{"formula": "Se88As12 glass", "xc": "r2SCAN+rVV10", "remark": "a learned potential made the glass", "⟨Z*⟩ of As [e]": 1.60, "⟨Z*⟩ of Se [e]": -0.22}
{"formula": "ZnO-In2O3-SnO2 glass (25.9 mol% SnO2 and 23.5 mol% In2O3, balance ZnO)", "xc": "r2SCAN+rVV10", "remark": "a learned potential made the glass", "⟨Z*⟩ of In [e]": 3.26, "⟨Z*⟩ of O [e]": -2.12, "⟨Z*⟩ of Sn [e]": 3.99, "⟨Z*⟩ of Zn [e]": 2.18}
{"formula": "SiO2-B2O3-P2O5 glass (molar ratio 70.1:20.1:9.7)", "xc": "r2SCAN+rVV10", "remark": "a learned potential made the glass", "⟨Z*⟩ of B [e]": 2.29, "⟨Z*⟩ of O [e]": -1.55, "⟨Z*⟩ of P [e]": 3.38, "⟨Z*⟩ of Si [e]": 3.27}
{"formula": "ZnO-In2O3-Ga2O3 glass (24 mol% In2O3 and 13 mol% Ga2O3, balance ZnO)", "xc": "r2SCAN+rVV10", "remark": "a learned potential made the glass", "⟨Z*⟩ of Ga [e]": 2.87, "⟨Z*⟩ of In [e]": 3.20, "⟨Z*⟩ of O [e]": -2.08, "⟨Z*⟩ of Zn [e]": 2.13}
{"formula": "Ga2O3-SnO2-In2O3-ZnO glass (molar ratio 19.5:37.6:14.8:28.2)", "xc": "r2SCAN+rVV10", "remark": "a learned potential made the glass", "⟨Z*⟩ of Ga [e]": 2.99, "⟨Z*⟩ of In [e]": 3.26, "⟨Z*⟩ of O [e]": -2.06, "⟨Z*⟩ of Sn [e]": 3.99, "⟨Z*⟩ of Zn [e]": 2.16}
{"formula": "amorphous Si oxynitride with 87% N", "xc": "r2SCAN+rVV10", "remark": "a learned potential made the glass", "⟨Z*⟩ of N [e]": -2.41, "⟨Z*⟩ of O [e]": -2.05, "⟨Z*⟩ of Si [e]": 3.29}
{"formula": "amorphous La80Mg12Sr8 oxynitride with 6% N", "xc": "r2SCAN+rVV10", "remark": "a learned potential made the glass", "⟨Z*⟩ of La [e]": 3.96, "⟨Z*⟩ of Mg [e]": 1.92, "⟨Z*⟩ of N [e]": -3.24, "⟨Z*⟩ of O [e]": -2.62, "⟨Z*⟩ of Sr [e]": 2.50}
{"formula": "amorphous La51Nb49 oxide", "xc": "r2SCAN+rVV10", "remark": "a learned potential made the glass", "⟨Z*⟩ of La [e]": 4.38, "⟨Z*⟩ of Nb [e]": 5.47, "⟨Z*⟩ of O [e]": -2.46}
{"formula": "Si0.89Al0.11O0.99N0.63 glass", "xc": "r2SCAN+rVV10", "remark": "a learned potential made the glass", "⟨Z*⟩ of Al [e]": 2.76, "⟨Z*⟩ of N [e]": -2.16, "⟨Z*⟩ of O [e]": -1.82, "⟨Z*⟩ of Si [e]": 3.23}
{"formula": "Se61Ge30Te9 glass", "xc": "r2SCAN+rVV10", "remark": "a learned potential made the glass", "⟨Z*⟩ of Ge [e]": 2.39, "⟨Z*⟩ of Se [e]": -1.21, "⟨Z*⟩ of Te [e]": 0.22}
{"formula": "HfO2-BaO-TiO2 glass (molar ratio 70:18:12)", "xc": "r2SCAN+rVV10", "remark": "a learned potential made the glass", "⟨Z*⟩ of Ba [e]": 2.84, "⟨Z*⟩ of Hf [e]": 4.84, "⟨Z*⟩ of O [e]": -2.43, "⟨Z*⟩ of Ti [e]": 4.35}
{"formula": "Ta2O5-TiO2-Al2O3-Nb2O5 glass (molar ratio 39.8:43.8:12.5:3.9)", "xc": "r2SCAN+rVV10", "remark": "a learned potential made the glass", "⟨Z*⟩ of Al [e]": 3.32, "⟨Z*⟩ of Nb [e]": 5.73, "⟨Z*⟩ of O [e]": -2.43, "⟨Z*⟩ of Ta [e]": 6.22, "⟨Z*⟩ of Ti [e]": 4.95}